First-principles data

| Compound | Space group | Theory | Formation energy [eV per atom] |
|---|---|---|---|
| BiNbO4 | P2/c | HSE06 | -2.12 |
| Na5SnSb4 | Cmmm | r2SCAN+rVV10 | -0.37 |